zirconium trisulfide (P21/m, monoclinic)
functional: r2SCAN+D3(BJ)
shortest Zr nearest-neighbour distance: 2.605 Å
distance from Zr to its farthest first-shell neighbor: 2.722 Å

Sc2ZrPdPt2 (C2/c, monoclinic)
functional: r2SCAN
shortest Zr nearest-neighbour distance: 2.736 Å
distance from Zr to its farthest first-shell neighbor: 2.769 Å

Li2Ba2ZrS5 (C2/m)
functional: r2SCAN
shortest Zr nearest-neighbour distance: 2.535 Å
distance from Zr to its farthest first-shell neighbor: 2.664 Å